First-principles data

We ran r2SCAN+rVV10 on an inhibitor layer of aniline (bound by aniline → C6H6N* + H*) on bare NiSi(010), in the setting Pnma, whose b is the shortest axis (1.13 nm² cell) (remark: this method missed its lab check on layers' densities and losses; the slab has a lower form) and found that its saturation density of molecules, until sites are exhausted or further molecules bind over 1.0 eV more weakly than the first is 2.7 molecules per nm².

When an inhibitor layer of bis(dimethylamino)dimethylsilane (bound by SiMe2(NMe2)2 → SiC4H12N* + C2H6N*) on clean W(110) (1.48 nm² of surface per supercell) is calculated with optB88-vdW//r2SCAN+rVV10 (remark: r2SCAN+rVV10 missed its lab check on layers' densities and losses), the saturation density of molecules, until sites are exhausted or further molecules bind over 1.4 eV more weakly than the first is 1.3 molecules per nm².

When an inhibitor layer of acetylacetone (enol) (bound by Hacac → C5H7O2* + H*) on amorphous WO3 with an OH density of 4.1 nm⁻², as a model of native W oxide (1.46 nm² of surface per supercell) is calculated with HSE06-D3(BJ)//r2SCAN+rVV10 (remark: r2SCAN+rVV10 missed its lab check on layers' densities and losses; one more molecule would fit; one patch of a glass that a learned potential made; this layer may not form), the saturation density of molecules, until sites are exhausted or further molecules bind over 0.5 eV more weakly than the first is 0.7 molecules per nm².

When an inhibitor layer of octylphosphonic acid (bound by OctPO3H2 + NH2* → PC8H18O3* + NH3) on amorphous Si3N4, surface groups: 4.3 NH2/nm² + 4.3 NH/nm² (1.16 nm² of surface per supercell) is calculated with optB88-vdW//r2SCAN+rVV10 (remark: r2SCAN+rVV10 missed its lab check on layers' densities and losses; one patch of a glass that a learned potential made; the slab has a lower form), the saturation density of molecules, until sites are exhausted or further molecules bind over 1.0 eV more weakly than the first is 4.3 molecules per nm².

We ran r2SCAN+rVV10 on an inhibitor layer of bis(dimethylamino)dimethylsilane (bound by SiMe2(NMe2)2 + H* → SiC4H12N* + C2H7N) on amorphous TiO2 film surface with an areal OH density of 4.1/nm² (1.46 nm² of surface per supercell) (remark: this method missed its lab check on layers' densities and losses; one patch of a glass that a learned potential made) and found that its saturation density of molecules, until sites are exhausted or further molecules bind over 0.6 eV more weakly than the first is 2.0 molecules per nm².

We ran rev-vdW-DF2//r2SCAN+rVV10 on an inhibitor layer of 1,2-ethanedithiol (bound by ethanedithiol + OH* → C2H5S2* + H2O) on amorphous HfO2 with 6.7 OH per nm² (1.19 nm² cell) (remark: r2SCAN+rVV10 missed its lab check on layers' densities and losses; one patch of a glass that a learned potential made; the full layer is unfavourable at 200 °C and 100 Pa) and found that its saturation density of molecules, until sites are exhausted or further molecules bind over 0.7 eV more weakly than the first is 3.3 molecules per nm².

We ran rev-vdW-DF2//r2SCAN+rVV10 on an inhibitor layer of methanesulfonic acid (bound by MeSO3H → CH3SO3* + ½ H2) on clean Cu(111) (1.48 nm² of surface per supercell) (remark: r2SCAN+rVV10 missed its lab check on layers' densities and losses) and found that its saturation density of molecules, until sites are exhausted or further molecules bind over 0.8 eV more weakly than the first is 5.4 molecules per nm².

We ran RPBE//r2SCAN+rVV10 on an inhibitor layer of (dimethylamino)trimethylsilane (bound by SiMe3(NMe2) → SiC5H14N* + H*) on clean CoSi2(111) terminated by a Si-Co-Si trilayer (1.10 nm² of surface per supercell) (remark: r2SCAN+rVV10 missed its lab check on layers' densities and losses) and found that its saturation density of molecules, until sites are exhausted or further molecules bind over 0.6 eV more weakly than the first is 0.9 molecules per nm².

When an inhibitor layer of trimethoxy(phenyl)silane (bound by SiPh(OMe)3 → SiC9H13O3* + ½ H2) on clean Mo(110) (1.54 nm² of surface per supercell) is calculated with rev-vdW-DF2//r2SCAN+rVV10 (remark: r2SCAN+rVV10 missed its lab check on layers' densities and losses), the saturation density of molecules, until sites are exhausted or further molecules bind over 2.0 eV more weakly than the first is 1.3 molecules per nm².

We ran r2SCAN+rVV10 on an inhibitor layer of ethanol (bound by EtOH → C2H5O* + H*, opening a bond of the surface) on Si(100)-2×1:H, with a single H on every dimer atom (1.18 nm² of surface per supercell) (remark: this method missed its lab check on layers' densities and losses; this layer may not form) and found that its saturation density of molecules, until sites are exhausted or further molecules bind over 0.5 eV more weakly than the first is 3.4 molecules per nm².

When an inhibitor layer of (dimethylamino)trimethylsilane (bound by SiMe3(NMe2) + H* → SiC3H9* + C2H7N) on hydroxylated α-cristobalite SiO2(101) (4.9 single silanols/nm²) (1.63 nm² of surface per supercell) is calculated with r2SCAN+rVV10 (remark: this method missed its lab check on layers' densities and losses), the saturation density of molecules, until sites are exhausted or further molecules bind over 0.5 eV more weakly than the first is 2.5 molecules per nm².

When an inhibitor layer of aniline (bound by aniline + OH* → C6H6N* + H2O) on OH-terminated disordered RuO2 layer on Ru(0001) at 3.8 OH/nm², modelling native ruthenium oxide (1.57 nm² of surface per supercell) is calculated with RPBE//r2SCAN+rVV10 (remark: r2SCAN+rVV10 missed its lab check on layers' densities and losses; its electronic state is in doubt; one patch of a glass that a learned potential made; sensitive to the site), the saturation density of molecules, until sites are exhausted or further molecules bind over 0.6 eV more weakly than the first is 2.5 molecules per nm².

We ran HSE06-D3(BJ)//r2SCAN+rVV10 on an inhibitor layer of ethanol (bound by EtOH + OH* → C2H5O* + H2O) on Cu2O(100) with 5.6 bridging OH per nm² (a model of copper's native oxide) (1.43 nm² cell) (remark: r2SCAN+rVV10 missed its lab check on layers' densities and losses) and found that its saturation density of molecules, until sites are exhausted or further molecules bind over 0.5 eV more weakly than the first is 5.6 molecules per nm².

When an inhibitor layer of butylphosphonic acid (bound by BuPO3H2 → PC4H10O3* + ½ H2) on clean Pt(111) (1.67 nm² of surface per supercell) is calculated with RPBE//r2SCAN+rVV10 (remark: r2SCAN+rVV10 missed its lab check on layers' densities and losses; the full layer is bonded otherwise than a lone molecule), the saturation density of molecules, until sites are exhausted or further molecules bind over 0.6 eV more weakly than the first is 4.2 molecules per nm².

We ran HSE06-D3(BJ)//r2SCAN+rVV10 on an inhibitor layer of chlorotrimethylsilane (bound by SiMe3Cl + H* → SiC3H9* + HCl) on amorphous Al2O3 film surface with an areal OH density of 7.2/nm² (1.11 nm² of surface per supercell) (remark: r2SCAN+rVV10 missed its lab check on layers' densities and losses; one patch of a glass that a learned potential made; the slab has a lower form) and found that its saturation density of molecules, until sites are exhausted or further molecules bind over 0.5 eV more weakly than the first is 2.7 molecules per nm².

When an inhibitor layer of acetic acid (bound by AcOH + OH* → C2H3O2* + H2O) on amorphous Ta2O5 film surface with an areal OH density of 4.7/nm² (1.27 nm² of surface per supercell) is calculated with rev-vdW-DF2//r2SCAN+rVV10 (remark: r2SCAN+rVV10 missed its lab check on layers' densities and losses; one patch of a glass that a learned potential made; the slab has a lower form), the saturation density of molecules, until sites are exhausted or further molecules bind over 0.9 eV more weakly than the first is 3.9 molecules per nm².

When an inhibitor layer of pyrrole (bound by pyrrole → C4H4N* + ½ H2) on pristine (100) surface of TiN (1.78 nm² of surface per supercell) is calculated with RPBE//r2SCAN+rVV10 (remark: r2SCAN+rVV10 missed its lab check on layers' densities and losses), the saturation density of molecules, until sites are exhausted or further molecules bind over 0.7 eV more weakly than the first is 3.9 molecules per nm².

When an inhibitor layer of (dimethylamino)trimethylsilane (bound by SiMe3(NMe2) + H* → SiC3H9* + C2H7N) on w-CoO(0001) with a bridging OH density of 5.7 × 10¹⁴ cm⁻² (Co native oxide model) (1.40 nm² of surface per supercell) is calculated with HSE06-D3(BJ)//r2SCAN+rVV10 (remark: r2SCAN+rVV10 missed its lab check on layers' densities and losses; this layer may not form), the saturation density of molecules, until sites are exhausted or further molecules bind over 0.5 eV more weakly than the first is 2.8 molecules per nm².

We ran rev-vdW-DF2//r2SCAN+rVV10 on an inhibitor layer of HCOOH (bound by HCOOH → CHO2* + ½ H2) on clean Ru(0001) (1.57 nm² of surface per supercell) (remark: r2SCAN+rVV10 missed its lab check on layers' densities and losses) and found that its saturation density of molecules, until sites are exhausted or further molecules bind over 1.2 eV more weakly than the first is 7.6 molecules per nm².

When an inhibitor layer of (dimethylamino)trimethylsilane (bound by SiMe3(NMe2) + H* → SiC3H9* + C2H7N) on hydroxylated rutile SnO2(110), with 4.7 terminal OH and 4.7 bridging OH per nm² (1.29 nm² cell) is calculated with r2SCAN+rVV10 (remark: this method missed its lab check on layers' densities and losses; this layer may not form), the saturation density of molecules, until sites are exhausted or further molecules bind over 0.5 eV more weakly than the first is 2.3 molecules per nm².

When an inhibitor layer of (dimethylamino)trimethylsilane (bound by SiMe3(NMe2) + H* → SiC3H9* + C2H7N) on a-Si2N2O surface with 1.7 NH2 nm⁻², 3.4 OH nm⁻² and 3.4 NH nm⁻² (1.18 nm² of surface per supercell) is calculated with r2SCAN+rVV10 (remark: this method missed its lab check on layers' densities and losses; one patch of a glass that a learned potential made; the slab has a lower form), the saturation density of molecules, until sites are exhausted or further molecules bind over 0.6 eV more weakly than the first is 2.5 molecules per nm².

We ran ωB97M-V//r2SCAN+rVV10 on an inhibitor layer of ethanol (bound by EtOH + OH* → C2H5O* + H2O) on amorphous MoO3 with 4.1 OH per nm² (a model of molybdenum's native oxide) (1.46 nm² cell) (remark: r2SCAN+rVV10 missed its lab check on layers' densities and losses; one patch of a glass that a learned potential made) and found that its saturation density of molecules, until sites are exhausted or further molecules bind over 0.6 eV more weakly than the first is 3.4 molecules per nm².